Computed values

When MgZnPtO4 [Imma] is calculated with GGA-PBEsol, the hole effective mass (harmonic mean over directions) is 1.676 m_e, the G_VRH is 61.17 GPa, the VRH-averaged elastic modulus E is 162.2 GPa, the ν_VRH is 0.326, the polycrystalline longitudinal elastic wave velocity vl is 5.599 km/s and the polycrystalline transverse sound velocity is 2.846 km/s.
When Y3ScC2Te2 [P3m1] is calculated with r²SCAN, the computed Eg is 0.00 eV.
When BaHfN2 (barium hafnium nitride) [#129] is calculated with r2SCAN+SOC, the ΔHf is -1.57 eV per atom.
We ran r²SCAN on intermetallic Ti2TaAl3 [#164] and found that its crystallographic density Dx is 6.085 g cm⁻³, its mean nearest-neighbour distance is 2.669 angstrom, its cell length a is 4.526 angstrom, its lattice parameter c is 5.501 angstrom and its Ta-site bond length averaged over the 14 nearest neighbours is 2.905 angstrom.
We ran rMGGAC on AlSiCN [#156] and found that its computed Eg is 4.15 eV.
When Sr3SnO4 (strontium tin oxide) [#38] is calculated with LDA, the hole effective mass (harmonic mean over directions) is 0.506 m_e.
When KPN2 [#227] is calculated with r²SCAN, the computed minimum direct band gap is 3.191 eV.
When intermetallic MgAg3 [#194] is calculated with PET-OMAD-S (machine-learned potential), the ΔHf is -0.17 eV per atom.